Au3Cr3Pt2 (Cmmm) was studied in HSE06 hybrid DFT (remark: not the ground state), where its mean atomic volume equals 16.3 A^3/atom.